Formula  Space group  System  Functional  Remark  Result
zirconium monotelluride  -  atomically thin sheet  DFT-HSE06  doubtful  ionization potential 3.88 eV
NiV$_{3}$Ta$_{2}$  R$\bar{3}$m  neutral missing nickel atom, 24-atom cell  DFT (LDA)  -  density of states within about 0.4 eV of the Fermi level 1.231 states/eV per atom
(010)-oriented Cd$_{3}$SSe$_{2}$ surface  Cc  12.7 Å film  OFR2  -  calculated smallest direct gap 1.343 eV
Sn$_{2}$Rh$_{6}$Ti$_{3}$Ge  Immm  -  DFT-HSE06  -  energy of formation -1.00 eV per atom
Ga$_{2}$In$_{4}$N$_{5}$As  P1  -  HISS  -  density of states within about 0.4 eV of the Fermi level 0.051 states/eV per atom
ZnLiRbO$_{2}$  C2/m  substitutional gold impurity at the zinc site, 1 in 6  r2SCAN+D4  -  calculated widest gap near the Fermi level 1.976 eV; calculated gap between filled and empty levels 0.525 eV
(010)-oriented HgAg$_{2}$SiSeTe$_{3}$ surface  Cm  8.8 Å film  PET-OMat-S (machine-learned potential)  -  surface energy 0.21 J/m²
(0001)-oriented americium(III) chloride surface  P6$_{3}$/m  4.1 Å film  DFT-r2SCAN  -  largest spin moment on one atom 6.031 μB
(001)-oriented ZnRbI$_{3}$ surface  C2/m  17.5 Å film  SevenNet-0+D3(BJ) (machine-learned potential)  -  surface energy 0.12 J/m²
CaSc2In3  P4/mmm  Ba substituting for Ca, 1 in 4  DFT-r2SCAN  -  lattice constant a 3.655 Å; lattice constant c 11.20 Å; mean distance from the doped site to its 14 nearest neighbours 3.589 Å; change in volume per atom 3.171 %
(001)-oriented PdSrP surface  P2$_{1}$3  6.4 Å film  DFT-HSE06  doubtful: it includes the strain energy of another functional's geometry  surface energy 0.95 J/m²
HfPt$_{3}$La$_{2}$Ge$_{4}$  P$\bar{4}$m2  -  HISS  -  bulk modulus 133 GPa
CaLaCuGa  F-43m  (110) surface, 7.7 Å film  HSE12s  -  work function 3.25 eV
(0001)-oriented Sn$_{2}$Ni$_{3}$Au$_{2}$ surface  R$\bar{3}$m  13.5 Å film  DFT-r2SCAN  -  calculated band gap 0.00 eV
InHfMg$_{2}$  P4/mmm  substitutional tungsten impurity at the hafnium site, 1 in 8  DFT-r2SCAN  -  lattice constant a 4.304 Å; lattice constant c 4.462 Å; mean distance from the doped site to its 12 nearest neighbours 3.015 Å; change in volume per atom -1.763 %
CdHgSSe  Pmn21  (100) surface, 4.2 Å film  HISS  -  ionization potential 6.63 eV
AuSc$_{5}$Mg$_{4}$  P4/mmm  substitutional silver impurity at the magnesium site (8-fold site), 1 in 16  DFT-r2SCAN  -  lattice constant a 3.535 Å; lattice constant c 17.66 Å; mean distance from the doped site to its 8 nearest neighbours 3.022 Å; change in volume per atom -0.842 %
BaSrGa2Al2  P4mm  neutral Ga vacancy (site 2 of 2), 24-atom cell  M06-SX  -  density of states within about 0.4 eV of the Fermi level 0.301 states/eV per atom
tetragonal spinel V$_{2}$ZnO$_{4}$  -  substitutional bismuth impurity at the vanadium site, 1 in 8  DFT-r2SCAN  -  density of states within about 0.4 eV of the Fermi level 0.413 states/eV per atom; spin polarisation near the Fermi level -5.98 %; net spin moment of the cell 1.566 μB; largest spin moment on one atom 1.821 μB
Fe$_{2}$ScCP  Cmcm  substitutional titanium impurity at the scandium site, 1 in 6  DFT-r2SCAN  -  substitution energy 0.96 eV
VCu$_{2}$S$_{4}$  P$\bar{4}$2m  -  rVV10  without LO-TO splitting  top optical phonon 446 cm⁻¹
MgPb2Se3  P-3m1  (10-10) surface, 3.6 Å film  DFT-HSE06  -  calculated smallest direct gap 1.601 eV
Ni$_{4}$YSb$_{2}$  P4$_{2}$/mnm  -  DFT-r2SCAN  -  volume 16.1 Å³ per atom
In$_{2}$Mg$_{2}$Ca$_{3}$  -  thin (001)-oriented layer, about 10 Å thick (on the ordered crystal's own axes), with Ba for the outermost Ca  HSEsol  -  work function 2.00 eV
Zn$_{5}$MgS$_{2}$Se$_{4}$  Cm  neutral magnesium antisite on the zinc site (site 5 of 5), 24-atom cell, from the pure elements  rev-vdW-DF2  doubtful: it includes the strain energy of another functional's geometry  defect formation energy -1.10 eV
Ni$_{2}$TaSi$_{2}$  Fmmm  -  DFT-HSE06  -  calculated band gap 0.00 eV
Ni$_{7}$Pt$_{4}$Fe  P$\bar{1}$  -  MACE-MPA-0 (machine-learned potential)  -  bulk modulus 215 GPa
(010)-oriented Zn$_{4}$Ba$_{3}$Ge$_{2}$ surface  C2/m  8.8 Å film  DFT-r2SCAN  -  surface energy 0.73 J/m²
Fe3Ni4  Immm  (001) surface, 8.7 Å film  EAM (force field)  -  surface energy 1.75 J/m²
Al$_{2}$Ga$_{3}$P$_{2}$Sb$_{3}$  R3m  neutral gallium antisite on the aluminum site (next to 3 P and 1 Sb), 30-atom cell, from the pure elements  DFT-HSE06  doubtful: it includes the strain energy of another functional's geometry  defect formation energy 0.37 eV
(010)-oriented NiSiSe surface  Pca2$_{1}$  11.4 Å film  GW (G0W0@r2SCAN)  -  calculated smallest direct gap 1.007 eV
LaRuCoB2  I-4m2  -  v2-sregTM  -  density of states within about 0.4 eV of the Fermi level 0.458 states/eV per atom